First-principles data

Task: estimate the ωB97M-V//r2SCAN+rVV10 result for the etch step (*Si)SiF3 + HF(g) → *SiH + SiF4(g) (HF breaking the last Si-Si back bond; once the site has reacted with 2 HF) on Si(111), with one H on each top Si atom (1.15 nm² cell) (remark: r2SCAN+rVV10 missed its lab check on barriers).
Answer: reaction barrier with respect to the adsorbed reactant 1.76 eV, transition state energy with respect to the separated reactants 1.54 eV and reverse activation barrier relative to the adsorbed products 3.54 eV

Q: What does HSE06-D3(BJ)//r2SCAN+rVV10 give for the etch step (*O)2ZrF2 + HF(g) + H2O(g) → (*O)ZrF3···*OH + H2O(g) (HF adding across the Zr-O back bond, with H2O as the proton's relay; once the site has reacted with 1 HF; Zr in place of the reacting Si atom; the site also has a dative bond to *OH) on hydroxylated (101) face of α-cristobalite (SiO2) bearing 4.9 Q³ silanols per nm² (1.63 nm² cell) (remark: r2SCAN+rVV10 missed its lab check on barriers; a lower adsorbed state, with the proton already passed, may exist)?
A: The reaction barrier measured from the adsorbed initial state is 0.18 eV and the overall reaction barrier, taken as the greatest climb from any state to a later one on the energy profile including desorption is 0.98 eV.